First-principles data

When ThSeF2 (Pmmn) is calculated with PBEsol, the shear sound speed (polycrystalline) is 2.263 km/s and the Θ_D (elastic) is 294.3 K. We ran PBEsol on Ti2Rh (I4/mmm) (under biaxial strain of +0.5% in the (100) plane) and found that its DOS within ~0.2 eV of E_F is 0.484 states/eV per atom, its ⟨v_F⟩ is 4.032 10⁵ m/s, its strain energy is 0.690 meV atom⁻¹ and its mean in-plane normal stress in the tension-positive convention is 1.492 GPa. When BeZn2S3 (Imm2) is calculated with PBEsol, the computed energy band gap is 2.9 eV. When BaAs2B2O7 (R32) is calculated with SevenNet-l3i5+D3(BJ) (machine-learned potential), the lowest q = 0 optical phonon frequency ν_opt (minus sign if imaginary) is 32.21 cm⁻¹. We ran LDA on Hf2AlSi2 (Immm) and found that its DOS within ~0.2 eV of E_F is 0.392 states/eV per atom. We ran OFR2 on Al7PSb6 (I-4m2) and found that its directionally averaged hole effective mass (harmonic mean) is 0.214 m_e. We ran PBEsol on ordered Sn0.5Ge0.4Si0.1 (Imm2) and found that its bulk modulus is 53 GPa. When AlBAs2 (R3m) is calculated with LDA, the computed minimum vertical band gap is 0.594 eV.